DFT results

compound, space group, system, method, density of states within about 0.2 eV of the Fermi level [states/eV per atom]
Ti5Sb(010) slab, Cmmm, 6.5 Å film, SCAN+rVV10, 2.150
Nb2RhCo2(100) slab, P4/mbm, 13.5 Å film, hybrid DFT (HSE06), 0.546
Y4Ge2N, I4/mmm, "(001) surface, 22.6 Å film", TM, 0.730
Rh2PdSi2(100) slab, P4/mbm, 13.8 Å film, HISS, 0.347